Simulation summary

When a P_Te center in AgGaSeTe in I212121 (1/8 substitution) is calculated with r2SCAN+D3(BJ)-ATM, the substitution energy is 1.0 eV. We ran DFT (r2SCAN) on Sn substituting for Sb (site 2 of 4) in Sb4SeTe5 in R3m (1 in 16) (remark: doubtful: it includes the strain energy of another functional's geometry) and found that its substitution energy is -0.2 eV. When an Au_Fe center in fcc Fe in Fm-3m (1/27 substitution) is calculated with hybrid DFT (HSE06) (remark: doubtful: it includes the strain energy of another functional's geometry), the substitution energy is 0.2 eV. When a Lu_Hf center in ordered Hf0.5Ti0.5Te2 in P2/m (1/4 substitution) is calculated with SG4 (remark: doubtful: it includes the strain energy of another functional's geometry), the substitution energy is -0.4 eV. When a C_N center in Li3N in P6/mmm (1/8 substitution) is calculated with LAK (remark: doubtful: it includes the strain energy of another functional's geometry), the substitution energy is 4.0 eV. We ran r2SCAN+D3(BJ) on an As_Se center in chalcopyrite CuInSe2 in I-42d (1/16 substitution) (remark: doubtful: it includes the strain energy of another functional's geometry) and found that its substitution energy is 1.1 eV. We ran DFT (PBEsol) on Zn substituting for Pt (site 2 of 4) in Zr2NbPt9 in P4/mmm (1 in 18) and found that its substitution energy is 1.7 eV. When a Sb_Cu center (site 1 of 2) in kesterite Cu2ZnSnSe4 in I-4 (1/8 substitution) is calculated with SevenNet-l3i5 (machine-learned potential), the substitution energy is 1.4 eV.